{"formula": "strontium hafnium oxide (SrHfO3)", "sg": "Cmcm", "xc": "PET-MAD-S 1.6+D3(BJ) (machine-learned potential)", "energy relative to the Pnma phase [meV per atom]": 5.91}
{"formula": "rock-salt GeSe", "xc": "DFT-LDA", "energy relative to the Pnma phase [meV per atom]": -16.28, "Hill shear modulus [GPa]": 53.95, "VRH-averaged elastic modulus E [GPa]": 128.8, "Poisson's ratio (Hill)": 0.194, "polycrystalline longitudinal sound velocity [km s⁻¹]": 4.872, "polycrystalline shear wave velocity [km s⁻¹]": 3.001}